Calculated properties

SevenNet-l3i5 (machine-learned potential) gives a (010)-oriented orthorhombic NiGe surface (6.9 Å film) a surface energy σ of 1.22 J m-2.
r2SCAN+D3(BJ) predicts that a (100)-oriented tetragonal NaAlSi surface (space group P4/nmm, No. 129) (12.3 Å film) (remark: doubtful: it includes the strain energy of another functional's geometry) has a surface energy σ of 0.82 J m-2.
HSE06 gives the (10-10) surface of TlCoCl3 (space group P63/mmc) (5.9 Å film) a max. atomic spin moment ms of 2.701 μB.
HSE06+D3(BJ) gives a sheet of Nb3VTe8 (space group R-3m) (3 layers) (remark: not the ground state; doubtful) a workfunction of 4.90 eV.
r2SCAN+D3(BJ) gives a neutral Se-on-S antisite defect (Se_S) (site 1 of 5) in trigonal ordered MoS1.25Se0.75 (space group P3m1, No. 156) (36-atom cell) a maximum host-atom displacement Δr_max of 0.054 Å.
PBEsol predicts that a (010)-oriented monoclinic K2Li2ThS4 surface (space group C2/m, No. 12) (6.2 Å film) has an electron affinity (EA) of 1.57 eV.
BEEF-vdW predicts that a neutral Ge-on-C antisite in Lu5Ge3C (space group P63/mcm) (36-atom cell) has a D(E) averaged from about 0.4 eV below to about 0.4 eV above EF of 0.454 states/eV per atom.
HSE06 gives a S substitutional on B (S_B) in tetragonal BaIrRhB2 (space group I-4m2, No. 119) (1 in 10) a substitution energy of -0.33 eV.